DFT (r2SCAN) predicts that interstitial H in amorphous In-Sn-Zn oxide (In:Sn:Zn = 1:1:1) (mean over O sites bonded to 3 In + 1 Zn) (remark: a learned potential made the glass; not checked against measurements) has an E − ⟨E⟩ over O sites at q = +1 of -0.04 eV.